Calculated properties

At the DD-PBE0 on HSE06 geometries level, the point defect Ti_Ga in gallium monoarsenide (charge -1, spin 1, about Td symmetry) shows a net spin on all the As atoms of 0.19 electrons, a net spin on all the Ga atoms of 0.19 electrons and a net spin on all the Ti atoms of 1.62 electrons. At the LDA level, perovskite SrZrO3 with 1 La for Sr and 1 Li for Sr in 8 formula units (lowest arrangement found, stress-free, space group Pm, pseudocubic axes a ≤ b ≤ c, single domain at 0 K and fixed strain) (remark: the same calculation in r2SCAN+rVV10 missed its lab check; the cell is polar, so this may be a frozen ferroelectric's response) shows a mean static permittivity of 31.2, a static permittivity along a of 35.1, a static permittivity along b of 30.3 and a static permittivity along c of 28.1. At the r2SCAN ΔSCF on r2SCAN+rVV10 geometries level, a Sn atom (bonded to 4 N, and to O of the surface) of intact adsorbed Sn(NMe2)4 on dehydrated a-SiO2 surface carrying free OH groups (1.4 per nm²) alongside strained, exposed Si atoms (coverage 0.69 per nm²) (remark: its lab check passed, but had no case like this; one small patch, and a learned potential made the glass; the surface is metastable, as it has a lower form; its calibration, in a metal, may not carry over) shows a core-level Sn 3d5/2 binding energy (from the vacuum level of the adsorbate-free surface, calibrated to one measured line) of 492.85 eV. According to r2SCAN on HSE06 geometries, N on C's site next to a vacancy of Si in 3C-SiC in F-43m (3C polytype, charge -1, spin 1, about C3v symmetry, nucleus: C with 4 Si at 1.87 to 1.91 Å, 2.97 Å from the atom with the most spin, mean of 3 alike) has a net spin on the atom (in its Voronoi cell) of 0.025 electrons. At the PBEsol on HSE06 geometries level, the Ca_Al–Si_Al center in alpha-aluminum(III) oxide in R-3c (charge +1, spin 1/2, about C1 symmetry, nucleus: Ca with 6 O at 2.06 to 2.36 Å, part of the defect, 4.07 Å from the atom with the most spin) (remark: the isotropic part lacks core polarization) shows an isotropic ⁴³Ca hyperfine coupling a of -5.47 MHz and an axial ⁴³Ca hyperfine coupling b (A∥ = a + 2b) of -4.07 MHz. According to TASK, N-vacancy defect near the interface between Al2O3 and Al0.25Ga0.75N(0001) (6.1 Å into the Al0.25Ga0.75N from interface 2, the N face, (000-1), of Al0.25Ga0.75N against Al2O3, at a site bonded to 4 Ga) (remark: one site in one model; shallow levels aren't counted) has a stable charge with the Fermi level at the VBM of Al0.25Ga0.75N of 3 e and a stable charge with the Fermi level at the CBM of Al0.25Ga0.75N of -1 e. At the r2SCAN+rVV10 level, a loss peak (mostly the wag of CH2 bonded to C and three Mo) in the infrared difference spectrum (after less before, reacting groups only, field normal to the surface, 20 cm-1 line width) of the step Et* + H* → C2H6 (earlier: C2H6 dissociates at a bond to H) on adsorbate-free Mo(110) (1.1 nm² cell) (remark: such values missed their lab check in r2SCAN+rVV10; the product may have lower forms) shows a harmonic wavenumber of 1197 cm-1. At the r2SCAN level, two H at a single O vacancy site in amorphous Ga Zn oxide with Ga and Zn in the atomic ratio 1:1 (remark: a learned potential made the glass; not checked against measurements) shows a standard deviation over sites of the lowest single-hop barrier (charge 0, from two H on metals to one H on metal and a hydroxyl) of 0.08 eV. According to r2SCAN+rVV10, an m-Hf0.5Zr0.5O2 (111) slab in vacuum (P21/c, 6 cation layers) (Hf and Zr in alternate planes, bare, doped with 2 La for Hf and 1 O vacancy per 49 Å² cell, dopants in the second cation layer) (remark: not checked against measurements) has a mean effective coordination number of La of 7.15, a mean bond length of La of 2.447 Å, a mean Bader charge of La of 2.16 e, a shortest distance from La to La of 3.64 Å, a shortest distance from La to O vacancy of 3.51 Å and a mean change in the bond vectors far from the dopants of 0.07 Å. According to r2SCAN, interstitial O in amorphous InGaZnO4 (at a site where it rests at charge 0 as a peroxide ion, with O bonded to Ga at 2.00 Å, Zn at 2.28 Å, and O bonded to Ga at 1.93 Å, Zn at 2.14 Å, In at 2.43 Å, Fermi level at the conduction band minimum, against ½O2) (remark: a learned potential made the glass; not checked against measurements, and a related check on crystals missed; one site in one model) has a formation energy (charge -2) of -1.11 eV. At the r2SCAN level, a Ga atom (bonded to 4 O at 1.83 to 1.85 Å) in non-crystalline In–Ga–Zn oxide with [In]:[Ga]:[Zn] = 2:3:1 (defect-free, quenched sample 6) (remark: such values missed their lab check; a learned potential made the glass) shows a quadrupole coupling C_Q of ⁷¹Ga of -8.6 MHz and a field-gradient asymmetry η of 0.53. According to r2SCAN+rVV10//rev-vdW-DF2, N2H4* → 2 NH2* on Cp-precovered Ru(10-15) (1.8 Cp/nm²) (1.69 nm² cell) (remark: the same calculation in rev-vdW-DF2 missed its lab check on clean surfaces' barriers; the clean surface's cell may differ in width) has an energy of the transition state less that on the clean surface, both relative to the gas of 0.25 eV. According to PBEsol ΔSCF on r2SCAN+rVV10 geometries, a C atom (bonded to H, 2 C and Co, and to Ru of the surface) of intact adsorbed CoCp2 on clean (110) surface of RuAl (coverage 1.00 per nm²) (remark: not checked against measurements; partly dissociated, with a bond stretched by over 18%; may be in another magnetic state; at best metastable, as a reacted form is lower) has a core-level C 1s binding-energy shift (relative to C bonded to 4 H in gaseous CH4, after adding the adsorbate-free surface's work function) of -1.72 eV. At the level of a collision-limit estimate on ωB97M-V//PBE0-D3(BJ), the gas-phase reaction LaCp2(vinyl) → LaCp2 + vinyl (remark: not checked against measurements) shows a log10 of an upper bound on the high-pressure rate constant in s⁻¹ (200 °C) of -18.0, a log10 of an upper bound on the high-pressure rate constant in s⁻¹ (300 °C) of -11.4 and a log10 of an upper bound on the high-pressure rate constant in s⁻¹ (400 °C) of -6.8. According to r2SCAN+rVV10, a free-standing (111) film of 5 cation layers cut from cubic (Fm-3m) ZrO2 (with 2 × (O replaced by NH) on each face per 45 Å² cell) (remark: not checked against measurements; the film left that phase as it relaxed, and what it became depends on the search; sensitive to the arrangement of H) has a magnitude of the difference between its faces' vacuum levels of 0.00 eV. At the LAK on r2SCAN geometries level, an H atom (neighbours Ga at 1.58 Å (which has 4 O); nearest O at 2.46 and 2.54 Å) at an O vacancy holding one H (charge 0; as H on metal; the missing O was bonded to 3 Ga; nearest metals Ga at 1.8 Å, Ga at 2.1 Å, Ga at 2.1 Å, In at 3.2 Å and Ga at 3.4 Å) in amorphous ternary oxide containing indium and gallium in a mole ratio of 1 to 5 (remark: not checked against measurements; a learned potential made the glass; it may ionize in a larger cell; this form is never the stable one in HSE06) shows an isotropic ¹H hyperfine coupling of 75.1 MHz, a principal ¹H hyperfine value (smallest in size) of 72.7 MHz, a principal ¹H hyperfine value (middle in size) of 73.7 MHz and a principal ¹H hyperfine value (largest in size) of 78.9 MHz. At the DD-RSH-CAM level, the point defect Sb_In in ordered In0.5Al0.5P in P-4m2 (remark: a charge may not be stable) shows a transition level above valence band (0/-1) of 2.16 eV, a transition level below conduction band (0/-1) of 0.21 eV, a transition level above valence band (-1/-2) of 2.37 eV and a transition level below conduction band (-1/-2) of 0.01 eV. According to PBEsol, the band of the antisymmetric C-H stretch of CH3 bonded to Si (2 modes per cell) at the reacting site after the step SiMe3(NMe2) → SiMe3* + NMe2* on bare W(110) (1.1 nm² cell) (remark: not checked against measurements; the product may have lower forms) has an infrared intensity (per cell, field normal to the surface) of 2.9 km/mol. According to r2SCAN, Ca at the Cu(111)/Ru(0001) coincidence interface (substituting for Cu 3.2 Å from the interface plane, one solute atom per 0.72 nm², matched at 13:12 surface cells, rotated by 16.1°, Ru strained by -2.7% and -2.7%) (remark: not checked against measurements; an idealized interface, with no sites tried inside the Ru) has a segregation energy from a substitutional site in bulk Cu (negative if bound) of -0.09 eV. At the HISS level, interstitial H in amorphous In-W oxide (In:W = 5:1) (mean over sites) (remark: a learned potential made the glass; not checked against measurements) shows a lowest single-hop barrier (charge +1, the proton moves to another O) of 0.87 eV. At the r2SCAN with HSE06 band edges level, the point defect Na_In in ordered In0.25Al0.75As in P-43m (an ordered alloy) shows a highest stable charge of 0.00 e and a lowest stable charge of -2 e. At the rev-vdW-DF2 level, H2* → 2 H* on EtCp-precovered Ir(211) (2.2 EtCp/nm²) (1.82 nm² cell) (remark: the saddle is mainly another motion than the bond's breaking) shows a H-H distance in the transition state (breaking bond) of 0.78 Å, a magnitude of the transition state's imaginary frequency (rigid slab) of 386 cm-1, a net Bader charge on the adsorbate in the transition state of -0.02 e and a zero-point correction to the forward barrier of 0.01 eV. According to LAK on r2SCAN+rVV10 geometries, 2H-WSe2 (P63/mmc) with Cl on 2.08% of the Se sites (6.7×10²⁰ cm⁻³) (bulk layered crystal, periodic array of neutral dopants, at the undoped r2SCAN+rVV10 lattice, no spin-orbit coupling) (remark: not checked against measurements) has a dopant scattering potential for electrons (rms matrix element times cell volume, between states 0.64 Å⁻¹ apart and 0.01 eV from the band edge) of 41 eV Å³. According to LAK on r2SCAN geometries, an O atom (bonded to 3 In; 2.99 Å from the defect) at an O vacancy (charge 0; the missing O was bonded to 4 In; nearest metals In at 1.9 Å, In at 2.3 Å, In at 2.5 Å, In at 2.7 Å and Zn at 3.1 Å) in amorphous ternary oxide containing indium and zinc in a mole ratio of 5 to 1 (remark: such values missed their lab check; a learned potential made the glass; it may ionize in a larger cell) has a quadrupole coupling C_Q of ¹⁷O of 3.01 MHz. At the r2SCAN+rVV10//rev-vdW-DF2 level, the Cl-loss step SiBrCl* → SiBr* + Cl* on the ScSi(010) slab (Sc/Si-terminated, bulk cell edges c < a < b) (remark: the same calculation in rev-vdW-DF2 missed its lab check; the barrier may be far too high, as the path may not begin at the reactant's lowest pose; the saddle is mainly another motion than the bond's breaking) shows an activation barrier from the adsorbed reactant of 0.58 eV. According to transition-state theory on RPBE with r2SCAN+rVV10's prefactor, a single Au adatom on the Pt(100) surface (remark: the same calculation in r2SCAN+rVV10 missed its lab check on barriers; the prefactor is assumed, and may be tenfold off) has a rate per path of exchange with a surface atom (25 °C) of 730 s⁻¹, a rate per path of exchange with a surface atom (100 °C) of 57000 s⁻¹, a rate per path of exchange with a surface atom (250 °C) of 8.3e+06 s⁻¹ and a rate per path of exchange with a surface atom (400 °C) of 1.3e+08 s⁻¹. At the HSE06 level, the point defect Mn_Si in sinoite (disilicon dinitride oxide) (charge -1, spin 2, about C1 symmetry, nucleus: O with 1 Si at 1.60 Å and 1 Mn at 1.81 Å, 1.81 Å from the atom with the most spin) shows a principal ¹⁷O hyperfine value (smallest in size) of 3.39 MHz, a principal ¹⁷O hyperfine value (middle in size) of -3.43 MHz, a principal ¹⁷O hyperfine value (largest in size) of -5.41 MHz and a core-polarization part of the isotropic ¹⁷O hyperfine coupling of 1.90 MHz. According to r2SCAN, chlorine substituting for oxygen in amorphous indium zinc oxide with In:Zn = 1:3 (at an O site originally bonded to In at 2.08 Å, In at 2.11 Å, Zn at 2.15 Å, In at 2.35 Å) (remark: a learned potential made the glass; not checked against measurements; one site in one model; includes a lasting rearrangement of the glass) has a Fermi level, counted upwards from the conduction band minimum, at which the ion takes two electrons and parts into a neutral O vacancy and a distant ion (charge +1) of 0.54 eV. According to PBEsol, a cluster of 2 In atoms on a single layer of 1T-SnS2 (lowest form found, unreacted with the surface) (remark: the same calculation in r2SCAN+rVV10 missed its lab check) has a binding energy per atom against isolated adatoms (positive if bound) of -0.10 eV, an energy to detach one atom as an isolated adatom of -0.19 eV and a binding energy per atom against free atoms (positive if bound) of 2.48 eV. According to HSE06 on r2SCAN geometries, an In atom (bonded to 5 O; 3.78 Å from the defect) at an O vacancy (charge 0; the missing O was bonded to 4 In; nearest metals In at 1.5 Å, In at 1.9 Å, In at 2.4 Å, In at 2.6 Å and In at 3.7 Å) in non-crystalline In–Ga–Zn oxide with [In]:[Ga]:[Zn] = 10:1:1 (remark: such values missed their lab check, which had only other elements; a learned potential made the glass; includes a lasting rearrangement of the glass) has a quadrupole coupling C_Q of ¹¹⁵In of 162 MHz. At the PBEsol level, Ga/Lu co-doped rocksalt AlN with 4.17% Ga and 4.17% Lu on the cation sites (stress-free, one quasi-random Al44Ga2Lu2N48 cell) (remark: not checked against measurements) shows a lattice constant a of 4.092 Å. At the harmonic transition-state theory on r2SCAN+rVV10//rev-vdW-DF2 level, the reaction Zr(CH3O)(MeCp)2* → Zr(CH3O)(MeCp)* + (MeCp)* on Si-terminated ZrSi2(021) (axes c < a < b) (remark: the same calculation in rev-vdW-DF2 missed its lab check on barriers; a much lower path may exist) shows a log10 of the forward rate constant in s⁻¹ (200 °C) of 1.1, a log10 of the forward rate constant in s⁻¹ (300 °C) of 3.2, a log10 of the forward rate constant in s⁻¹ (400 °C) of 4.7 and a log10 of the backward rate constant in s⁻¹ (300 °C, per site at unit coverages) of -3.1.